Compound, Space group, Functional, Result
Cs4AuBr2Cl, P2/m, hybrid DFT (HSE06), calculated minimum direct band gap 4.08 eV; calculated electronic band gap E_g with SOC included 3.90 eV; calculated min. direct gap (incl. SOC) 4.01 eV
Na3Sr3Sb2P, P-62m, r2SCAN+rVV10, ΔE(VB1–VB2) 0.23 eV